DFT results

## AuAlSe2 in I-42d, on the lattice of AgAlSe2
DFT-HSE06 results
theoretical band gap: 1.1 eV

## Ta2MoPt in P4/mmm
DFT-HSE06 results
remark: without LO-TO splitting
top zone-centre optical mode: 245 cm^-1